Calculated properties

Formula  Symmetry  Functional  low-frequency dielectric constant  expt.
Mn2O(PO4)  Pnma  r2SCAN+U and HSE06  9.7  -
SrZn2Ti2O7  Imm2  r2SCAN  18.6  -
Hf3N4  Fd-3m  r2SCAN  51.6  Hf3N4 (amorphous): static permittivity = 30 (film, grown by atomic layer deposition)
pyrochlore gadolinium stannate  -  PBEsol  19.4  -